Calculated properties

With DFT (r2SCAN), we obtain for Ca<sub>4</sub>Ce<sub>3</sub>NpN<sub>8</sub> [R-3m, No. 166] an electron effective mass in the ab plane of 23 mₑ and an electron m* (∥ c) of 7.5 mₑ.

Calculations on KCaNiCl<sub>6</sub> [C2, No. 5] with r²SCAN+U+rVV10 yield an electron effective mass m<sub>e</sub>* along the b direction of 4.4 mₑ.

With DFT (r2SCAN), we obtain for K2Ga2O(PO4)2 [P-1] an electron effective mass at 6° from the b axis of 0.46 mₑ, an electron mass in a direction 20° away from the perpendicular to the b–c plane of 0.53 mₑ and an electron effective mass at 3° from c* of 0.63 mₑ.

With r²SCAN+U, we obtain for Ca<sub>4</sub>Ti<sub>4</sub>O<sub>11</sub> [Pm, No. 6] a conduction-band effective mass at 6° from [10−1] of 0.99 mₑ, an electron effective mass m<sub>e</sub>* along the b direction of 1.9 mₑ and a conduction-band effective mass at 7° from [101] of 2.5 mₑ.